DFT results

## solid Fe(C6H4NS)(C5H5), molecular crystal, space group Pnma, 4 formula units per primitive cell
rev-vdW-DF2 results
remark: this method missed its lab check on differences between like compounds; probably too high, as the crystal has no thermal expansion or disorder
ΔS$_{subl}$ (T = 298 K, P = 1 bar): 209 J/(mol K)